DFT (r2SCAN) predicts that beta-Sn (I41/amd) has a basal-plane ρλ of 8.280 10⁻¹⁶ Ω m² and an out-of-plane (c-axis) ρλ product of 9.626 10⁻¹⁶ Ω m².

hybrid DFT (HSE06) predicts that the cesium sodium rhodium chloride Cs$_{2}$NaRhCl$_{6}$ (Fm$\bar{3}$m) has a theoretical band gap of 2.89 eV.

DFT (LDA) predicts that ilmenite-type zinc metatitanate (R$\bar{3}$) (under uniaxial strain of +0.75% in the [0001] direction) has a strain energy of 0.307 meV atom⁻¹ and a uniaxial tensile stress (negative in compression) of 1.641 GPa.

rev-vdW-DF2 predicts that SrAu$_{2}$Al$_{2}$ intermetallic (I4/mmm) has a formation energy per atom of -0.70 eV/atom.

DFT (LDA) gives Ir2Cu2Ni (R-3m) an average DOS within approximately ±0.2 eV of the Fermi level of 0.901 states/eV per atom and a max. atomic spin moment m$_{s}$ of 0.000 μ_B.

DFT (PBEsol) predicts that Ti3Ni3GeSi2 (P-62m) (on the lattice of Ti3Pd3GeSi2) (remark: doubtful) has an intrinsic resistivity at 300 K of 189.1 micro-ohm cm.

rVV10 predicts that MgSb$_{2}$F$_{8}$ (C2/m) has a formation energy per atom of -2.77 eV/atom.

hybrid DFT (HSE06) predicts that Ta$_{8}$Au intermetallic (I4/mmm) has a formation energy per atom of -0.08 eV/atom.